Simulation summary

r2SCAN with semicore states predicts that a Ga atom (bonded to 4 O at 1.79 to 1.92 Å) in amorphous InGaZnO$_{4}$ generated with a cooling rate of 3 K/ps (defect-free, quenched sample 5) (remark: such values missed their lab check; a learned potential made the glass; the sign means little, as η is near 1) has a nuclear quadrupole coupling constant C_Q of ⁷¹Ga of -27.9 MHz.